{"compound": "Pca2₁ ZrO₂ with 6.25% K on cation sites, compensated by vacancies on 4.69% of O sites", "system": "σ = 0, Zr₃₀K₂O₆₁ SQS (one configuration), homogeneous P reversal through P4_2/nmc", "method": "r²SCAN+rVV10", "remark": "not checked against measurements; a more distorted form of the stress-free polar phase is lower; the tetragonal structure is distorted; the reversed state isn't stable", "barrier to the t-phase [meV per formula unit]": 19.5}
{"compound": "Pca2₁ Hf₀.₅Zr₀.₅O₂ with 18.8% Tm on cation sites, compensated by vacancies on 4.69% of O sites", "system": "σ = 0, Hf₁₃Zr₁₃Tm₆O₆₁ SQS (one configuration), homogeneous P reversal through P4_2/nmc", "method": "r²SCAN+rVV10", "remark": "not checked against measurements; the polar phase is strongly distorted; the tetragonal structure is distorted; the reversed state isn't stable", "barrier to the t-phase [meV per formula unit]": 14.3}
{"compound": "Si- and Ce-codoped o-HfO₂ (Pca2₁), Si at 6.25% and Ce at 6.25% of the cation sublattice", "system": "σ = 0, Hf₂₈Si₂Ce₂O₆₄ SQS (one configuration), homogeneous P reversal through P4_2/nmc", "method": "r²SCAN+rVV10", "remark": "not checked against measurements; the tetragonal structure is distorted; the reversed state isn't stable", "barrier to the t-phase [meV per formula unit]": 12.4}
{"compound": "polar orthorhombic (Pca21) ZrO2 with Al on 12.5% of the cation sites and compensating vacancies on 3.12% of the O sites, with the dopants filling adjacent cation planes in turn, normal to the polar phase's a axis", "system": "stress-free, Zr28Al4O62 cell, uniform polarization reversal through the tetragonal structure", "method": "HSE06 on r²SCAN+rVV10 geometries", "remark": "not checked against measurements; the polar phase is strongly distorted; the reversed state isn't stable", "barrier to the t-phase [meV per formula unit]": 1.2}